Calculated properties

MgZnSSe in P3m1, trigonal, [0001] axis strained uniaxially by +1.6%; DFT (PBEsol); ε(0) 8.5
Lu2O3 in P-3m1, trigonal; DFT (PBEsol); ε(0) 18.5; vs lab value: Lu2O3 (Ia-3): static permittivity 12.5 (polycrystal, 298 K)